When a (010)-oriented surface of Al₃InN₄ in Cm (8.0 Å thick film) is calculated with DFT-PBEsol, the electron affinity is 3.9 eV.

We ran r2SCAN+rVV10 on the neutral Ni vacancy (VNi) in Zr₃Ni₃Sb₄ in I4̄3d (vs. pure elements, 40 atoms/cell) and found that its defect formation energy is 1.2 eV.

We ran DFT-PBE on a (010)-oriented surface of ScGaN₂ in Pmc2₁ (11.8 Å thick film) (remark: doubtful: it includes the strain energy of another functional's geometry) and found that its surface energy is 1.6 J/m2.

When a neutral native Te interstitial (Teᵢ) in Cd₆S₃Se₂Te in Cm (36-atom simulation cell) is calculated with HSE06@PBE, the computed widest gap near the Fermi level is 1.314 eV and the computed gap between filled and empty levels is 1.314 eV.

When the (10-10) surface of ZrTa2C3 in P-3m1 (11.0 Å film) is calculated with DFT (r2SCAN), the surface energy is 3.7 J/m2.

We ran HSE06@PBE on a neutral In-on-Al antisite defect (InAl) in InGa₂AlO₆ in R3 (40-atom simulation cell) and found that its computed widest gap near the Fermi level is 4.227 eV and its computed gap between filled and empty levels is 4.227 eV.

When a neutral Se vacancy in trigonal Se in P3121 (27-atom cell, from the pure elements) is calculated with r2SCAN+D3(BJ), the defect formation energy is 1.4 eV.

When Sc2AlGaO6 in R3 is calculated with DFT-PBEsol, the transverse speed of sound in a polycrystal is 4.360 km/s and the elastic Debye temperature is 668.5 K.

When Cd₅Se₂Te₃ in Cm is calculated with DFT-PBE, the computed smallest direct gap is 0.369 eV.

When HfNiSi2 in Pmn21 is calculated with MACE-MPA-0 (machine-learned potential), the bulk modulus is 154 GPa.

We ran DFT-PBEsol on the (010) surface of SnSi3 in Fmm2 (9.6 Å film, hydrogen-capped) and found that its ionization energy is 4.5 eV.

When Ge₂Sb₂Te₅ in Cm is calculated with SevenNet-0 (machine-learned potential), the volume is 33 Å³/atom.

We ran DFT-PBEsol on a neutral S-on-Li antisite defect (SLi) in LiTi₂S₄ in Fd3̄m (vs. pure elements, 28 atoms/cell) and found that its defect formation energy is 3.4 eV.

When a neutral N interstitial defect (Nᵢ) in Bi₆Te₅Se in P3m1 (vs. pure elements, 36 atoms/cell) is calculated with MACE-MPA-0+D3(BJ) (machine-learned potential), the defect formation energy is 2.1 eV.

We ran DFT (r2SCAN) on a (100)-oriented surface of beta-tin-type InSb in I4̄m2 (14.9 Å thick film) and found that its work function is 4.3 eV. When InSb (F-43m) is measured, the work function is 4.77 eV (300 K, photoelectric emission).

When the neutral N vacancy (VN) (next to 3 Ge) in Ge₅SiN₈ in I4̄ (28-atom simulation cell) is calculated with DFT-PBE, the net spin moment of the cell is 1 μB and the largest spin moment on one atom is 0.227 μB.